| formula | space group | functional | result |
|---|---|---|---|
| orthorhombic SrZnIn | Pnma | r2SCAN | quadrupole coupling size (Zn) 9.31 MHz; highest NQR line (Zn) 2.77 MHz; field gradient Vzz (In) 9.05 ×10²¹ V/m²; field gradient's asymmetry (In) 0.04; quadrupole coupling size (In) 169 MHz; highest NQR line (In) 28.1 MHz |
| monoclinic Na<sub>3</sub>AsSO<sub>3</sub>·7H<sub>2</sub>O | P2<sub>1</sub> | r2SCAN | quadrupole coupling size (S) 35.2 MHz; highest NQR line (S) 17.6 MHz |